Calculated properties

We ran DFT-LDA on monoclinic Sn5Ge4C3 in Cm, #8 and found that its formation energy is 0.53 eV/atom.